HSE06 on r2SCAN geometries predicts that a Zn atom (bonded to 4 O; 3.80 Å from the defect) at an O vacancy (charge +2; the missing O was bonded to 2 Ga and 1 Zn; nearest metals Ga at 2.3 Å, Zn at 2.4 Å, Ga at 2.4 Å, Ga at 3.1 Å and In at 3.5 Å) in amorphous InGaZnO4 (remark: such values missed their lab check; a learned potential made the glass; the sign means little, as η is near 1) has a quadrupole coupling C_Q of ⁶⁷Zn of 24.8 MHz.
LAK on r2SCAN geometries predicts that a Zn atom (bonded to 4 O at 1.94 to 2.00 Å) in amorphous In-Ga-Zn-O (In:Ga:Zn = 5:1:6) (pristine structure from quench run 4) (remark: such values missed their lab check; a learned potential made the glass) has a quadrupole coupling C_Q of ⁶⁷Zn of 22.9 MHz.
r²SCAN gives a Zn atom (bonded to 4 O; 3.35 Å from the defect) at an O vacancy (charge +2; the missing O was bonded to 1 Ga and 3 Zn; nearest metals Zn at 2.1 Å, Zn at 2.4 Å, Ga at 2.5 Å, Ga at 2.9 Å and Zn at 3.2 Å) in amorphous In-Ga-Zn-O (In:Ga:Zn = 1:3:6) (remark: such values missed their lab check; a learned potential made the glass; the structure isn't a minimum in HSE06; includes a lasting rearrangement of the glass) a quadrupole coupling C_Q of ⁶⁷Zn of 29.0 MHz and a field-gradient asymmetry η of 0.73.
r²SCAN gives a Zn atom (bonded to 4 O; 2.50 Å from the defect) at interstitial H (charge +1; as a hydroxyl; nearest metals Ga at 2.5 Å, Zn at 2.5 Å, Zn at 2.5 Å, Zn at 2.6 Å and Zn at 2.9 Å) in amorphous In-Ga-Zn-O (In:Ga:Zn = 1:1:4) (remark: such values missed their lab check; a learned potential made the glass) a quadrupole coupling C_Q of ⁶⁷Zn of -16.0 MHz and a field-gradient asymmetry η of 0.87.
HSE06 on r2SCAN geometries gives a Zn atom (bonded to 3 O; to 4 O without the defect; 1.61 Å from the defect) at an O vacancy (charge 0; the missing O was bonded to 1 Ga and 2 Zn; nearest metals Ga at 1.5 Å, Zn at 1.6 Å, Zn at 2.0 Å, Zn at 3.5 Å and Zn at 3.6 Å) in amorphous In-Ga-Zn-O (In:Ga:Zn = 1:1:2) (remark: such values missed their lab check; a learned potential made the glass) a quadrupole coupling C_Q of ⁶⁷Zn of 18.9 MHz.
HSE06 on r2SCAN geometries predicts that a Zn atom (bonded to 4 O; 3.34 Å from the defect) at interstitial H (charge -1; as H on metal; nearest metals In at 1.9 Å, In at 2.1 Å, In at 3.0 Å, Zn at 3.3 Å and Ga at 3.6 Å) in amorphous In-Ga-Zn-O (In:Ga:Zn = 4:2:3) (remark: such values missed their lab check; a learned potential made the glass; usually not the lowest form at this charge) has a quadrupole coupling C_Q of ⁶⁷Zn of -35.2 MHz.
r2SCAN with semicore states gives a Zn atom (bonded to 4 O at 1.94 to 2.04 Å) in amorphous indium-zinc oxide (1:3 In:Zn) (pristine structure from quench run 2) (remark: such values missed their lab check; a learned potential made the glass) a quadrupole coupling C_Q of ⁶⁷Zn of 15.0 MHz.